iridium in Fm-3m, #225, solute element Mn at the (111)-oriented free surface, Mn adatom attached to the close-packed B-type step (triangular microfacet) of unreconstructed vicinal (332), terrace width 12.5 Å, one Mn per 8.1 Å of step by RPBE on rescaled PBEsol geometries → magnetic moment on the Mn atom 3.8 Bohr magnetons
Zr in P63/mmc, Mn migration by the vacancy mechanism, on Zr's site, paired with a vacancy of Zr by r²SCAN → local magnetic moment on Mn in the most stable configuration 4.04 Bohr magnetons, defect-induced volume change upon relaxation, lowest-energy state -17.0 Å^3, d_min(Mn-Zr) in the lowest-energy configuration 3.07 angstrom